| Compound | System | Method | Remark | Result |
|---|---|---|---|---|
| amorphous InGaZnO<sub>4</sub> with a low mass density of 5.24 g cm⁻³ | Zn atom (bonded to 4 O; 3.89 Å from the defect) at interstitial H (charge -1; as a hydroxyl; nearest metals Zn at 2.5 Å, Ga at 2.7 Å, In at 2.9 Å, Ga at 3.3 Å and Ga at 3.6 Å) | r²SCAN | such values missed their lab check; a learned potential made the glass; metals trap two of the electrons, and in HSE06 such forms are almost never as stable as charge +1; includes a lasting rearrangement of the glass | quadrupole coupling C_Q of ⁶⁷Zn -20.6 MHz; field-gradient asymmetry η 0.64 |
| W(CO)<sub>6</sub> adsorbed on hydroxylated α-cristobalite SiO<sub>2</sub>(101) with 4.9 single Si–OH groups per nm² | molecular adsorption, coverage 0.61 nm⁻² | r2SCAN+rVV10 in VASP | this method missed its lab check | adsorption energy (negative if bound) -0.58 eV |